Compound, Space group, Theory, Result
(POBr₃)₂(Br₂), "P1̄, #2", r²SCAN+rVV10, calculated lowest direct bandgap 2.46 eV
LiNbSe₂ (lithium niobium selenide), "P6₃/mmc, #194", HSE06+D3, calculated lowest direct bandgap 1.94 eV; density ρ 6.41 g/cm³
AgBiSn₂Se₄ (silver bismuth tin selenide), "R3m, #160", HSEsol, calculated lowest direct bandgap 0.28 eV; density ρ 7.13 g/cm³; energy above the convex hull of competing phases 31 meV per atom
TlAlF₄ (thallium aluminum fluoride), "C2/c, #15", DFT (PBEsol), calculated lowest direct bandgap 4.39 eV
KY(SO₄)₂, "C2, #5", hybrid DFT (HSE06), calculated lowest direct bandgap 7.61 eV
Rb₂Mn₃SnAs₄ (rubidium manganese tin arsenide), "Cm, #8", r²SCAN+rVV10, calculated lowest direct bandgap 0.19 eV
SrAlBO₄, "P6₃, #173", hybrid DFT (HSE06), calculated lowest direct bandgap 6.17 eV
Na₂PtS₂ (sodium platinum sulfide), "Cmc2₁, #36", hybrid DFT (HSE06), calculated lowest direct bandgap 2.81 eV
T′-La2PdO4, I4/mmm, hybrid DFT (HSE06), calculated lowest direct bandgap 1.34 eV
FeVO(AsO₄), "C2/c, #15", r²SCAN+U, calculated lowest direct bandgap 1.18 eV
Sr₃(AsO₄)₂, "R3̄m, #166", hybrid DFT (HSE06), calculated lowest direct bandgap 6.21 eV
Ba2RuH4, P42/mnm, r²SCANh, calculated lowest direct bandgap 2.20 eV; density ρ 5.19 g/cm³